When a thin (101)-oriented layer of GaPt3 (around 9 angstroms thick, outermost platinum swapped out for nickel) is calculated with HSE06, the magnetic moment is 0.3 μ_B/atom. When the (11-20) surface of InNiO3 [R3c] (thickness t = 7.8 Å) is calculated with HSE06, the magnetic moment is 0.2 μ_B/atom. We ran r²SCAN on the (101) surface of FeTa5 [P4/mmm] (thickness t = 12.1 Å) and found that its magnetic moment is 0.1 μ_B/atom. When the (110) surface of NpSb2Y [P4/mmm] (thickness t = 6.1 Å) is calculated with MS1, the magnetic moment is 1.0 μ_B/atom.